Computed values

At the GGA-PBEsol level, Pb4Mg2S3Se3 (space group C2/m) shows a calculated minimum direct band gap of 0.523 eV.